Simulation summary

When NaCuNiO2 [Pnma] is calculated with r2SCAN, the maximum site-projected spin moment is 1.090 Bohr magnetons.

We ran r2SCAN on Sr2YV3O8 [P4/mmm] and found that its maximum site-projected spin moment is 1.870 Bohr magnetons.

We ran r2SCAN on Au2CoSiO4 [Pc] and found that its maximum site-projected spin moment is 2.670 Bohr magnetons.

We ran PBE on layered perovskite Sr2RuO4 [I4/mmm] (+3% (100) biaxial strain) (remark: doubtful) and found that its maximum site-projected spin moment is 0.142 Bohr magnetons and its energy relative to the unstrained structure is 14.61 meV per atom.